Calculated properties

DFT (r2SCAN) run on Mo3Si4 in I4/mmm finished: modulus of elasticity in shear = 175 GPa, Young's modulus = 418 GPa
DFT (r2SCAN) run on carbon dioxide in R-3c finished: magnetization M = 0.00 μB/atom
DFT (r2SCAN) run on C15 GdNi2 finished: largest local moment = 7.13 Bohr magnetons, saturation magnetisation μ_0M_s = 1.80 T, magnitude of the spin polarisation P at the Fermi energy = 19 %, energy advantage of parallel spin alignment over the best alternative arrangement = 8 meV per magnetic atom; vs experiment: saturation magnetisation 1.696 T (MgCu2 type, 0 K)
DFT (r2SCAN) run on CuNi2Te4 in Fd-3m finished: magnetization M = 0.00 μB/atom
r2SCAN+rVV10 run on Ca3EuO4 in P4/mmm finished: modulus of elasticity in shear = 79 GPa, Young's modulus = 193 GPa
DFT (PBEsol) run on A15 Nb3Si in Pm-3n, (221) surface finished: vacuum work function = 3.86 eV
HSE06 (on a learned potential's structures, which DFT didn't relax again where its forces were small, with any size correction from that potential's own relaxations, and in HSE06's lattice) run on CaTi(BO3)2 in R-3 finished: HSE06 migration barrier of interstitial Cu along the lowest-energy path = 0.122 eV
HSE06 with spin-orbit coupling run on ZrSi2O6 in C2/c finished: calculated E_gap = 6.79 eV